The (11-20) surface of CdZn3S2Se2 (space group P3m1) (10.0 Å film) was studied in PET-OMat-S+D3(BJ) (machine-learned potential), where its surface energy equals 0.45 J/m2.
Within DFT-r2SCAN, the (11-20) surface of Ag2CuIn (space group P3m1) (8.9 Å film) (remark: doubtful) is found to have a density of states within about 0.2 eV of the Fermi level of 0.396 states/eV per atom.